crystal & system & functional & remark & Fermi-referenced Ir 4f7/2 XPS binding energy calibrated to a single measured peak [eV] & XPS chemical shift of Ir 4f7/2 from the substrate component [eV] \\
\hline
Ir(111) with a quarter monolayer of O adsorbed at fcc hollows in a (2×2) pattern & surface Ir atom (bonded to H and 9 Ir, and to P of the adsorbate; 1.1 Å below the adsorbate-free surface's top heavy atom) beside reacted PH3 (split into HP (on Ir and O), OH (with O from the slab, with no bond to the surface) and H (on Ir)), coverage 0.98 × 10¹⁴ cm⁻² & RPBE ΔSCF on r2SCAN+rVV10 geometries & its lab check passed, but had no case like this; other products may be lower & 60.80 & -0.01 \\